Computed values

compound  space group  system  method  remark  highest phonon wavenumber at q = 0 (without LO–TO splitting) [cm^-1]
Au2Pb  Fd-3m  -  EAM (force field)  without LO-TO splitting  128
Pt3Cu  Pmmm  at 7.5 GPa  PET-MAD-S 1.6 (machine-learned potential)  without LO-TO splitting  218
hcp Li  -  +5.4% shear strain between [11-20] and [1-100]  MEAM (force field)  without LO-TO splitting  252
Sn7Si3  R3m  -  SevenNet-l3i5 (machine-learned potential)  without LO-TO splitting  405